1. In2Al3Sb5 (Imm2): PET-MAD-S 1.6 (machine-learned potential) isotropic aggregate VS 2.231 km/s, θD from elastic constants 234.3 K
2. cubic SiGe7 (P-43m): GFN1-xTB (tight binding) isotropic aggregate VS 2.750 km/s, θD from elastic constants 316.2 K
3. rhombohedral vanadium chromium fluoride (VCrF6) (R-3): DFT-LDA isotropic aggregate VS 3.246 km/s, θD from elastic constants 485.6 K
4. monoclinic KTl2Li3I3Br3 (Cm): PET-MAD-S 1.6 (machine-learned potential) isotropic aggregate VS 1.276 km/s, θD from elastic constants 135.3 K
5. tetragonal Al4PAs2Sb (P-42m): GGA-PBE isotropic aggregate VS 3.288 km/s, θD from elastic constants 375.0 K
6. monoclinic zirconium hafnium titanium nitride (ZrHf2TiN4) (Cm): MACE-MPA-0 (machine-learned potential) isotropic aggregate VS 3.641 km/s, θD from elastic constants 537.7 K
7. Ba2SrZr3O9 (P-3m1): MACE-MPA-0 (machine-learned potential) isotropic aggregate VS 3.857 km/s, θD from elastic constants 515.5 K
8. triclinic HfSnGe2Si2N8 (P1): PET-OMAD-S (machine-learned potential) isotropic aggregate VS 3.594 km/s, θD from elastic constants 525.8 K
9. monoclinic W-Ta-Mo compound W4Ta3Mo (Pm): EAM (force field) isotropic aggregate VS 2.607 km/s, θD from elastic constants 338.1 K
10. TiTaGe2 (Amm2): GGA-PBEsol isotropic aggregate VS 2.237 km/s, θD from elastic constants 296.8 K
11. monoclinic Cd5HgS3TeSe2 (Pm): Stillinger-Weber (force field) isotropic aggregate VS 2.280 km/s, θD from elastic constants 251.2 K
12. orthorhombic cesium rubidium platinum sulfide (CsRbPt3S4) (Fmm2): GGA-PBE isotropic aggregate VS 1.036 km/s, θD from elastic constants 113.6 K
13. cubic niobium bismuth antimonide (Nb6BiSb) (Pm-3): PET-OMat-S (machine-learned potential) isotropic aggregate VS 2.132 km/s, θD from elastic constants 267.1 K
14. monoclinic Al4BP5 (Cm): SevenNet-0 (machine-learned potential) isotropic aggregate VS 3.918 km/s, θD from elastic constants 492.1 K
15. monoclinic Ta2W4CN5 (Cm): PET-OMat-S (machine-learned potential) isotropic aggregate VS 3.478 km/s, θD from elastic constants 524.9 K
16. Na2NbSbO6 (R3): GGA-PBE isotropic aggregate VS 2.837 km/s, θD from elastic constants 395.9 K
17. monoclinic Al4N3F3 (C2): GGA-PBE isotropic aggregate VS 4.969 km/s, θD from elastic constants 761.4 K
18. tetragonal Cd2SiGeAs4 (I-4): PET-MAD-S 1.6+D3(BJ) (machine-learned potential) isotropic aggregate VS 2.420 km/s, θD from elastic constants 277.9 K
19. monoclinic Co2SbAsS2 (P2_1): PET-OMat-S+D3(BJ) (machine-learned potential) isotropic aggregate VS 3.579 km/s, θD from elastic constants 478.7 K
20. L12 Ni3Pd: PET-OMat-S (machine-learned potential) isotropic aggregate VS 2.860 km/s, θD from elastic constants 416.2 K
21. ZnCdHg2S3Se (Pmm2): GGA-PBE isotropic aggregate VS 1.726 km/s, θD from elastic constants 195.6 K
22. tetragonal Zn2In2Se3S (P4/mmm): GGA-PBEsol isotropic aggregate VS 2.323 km/s, θD from elastic constants 281.4 K
23. rhombohedral yttrium titanium oxide (Y3TiO6) (R3): SevenNet-l3i5 (machine-learned potential) isotropic aggregate VS 2.975 km/s, θD from elastic constants 415.4 K
24. Al4As3P (Pm-3m): PET-OMat-S (machine-learned potential) isotropic aggregate VS 3.212 km/s, θD from elastic constants 406.3 K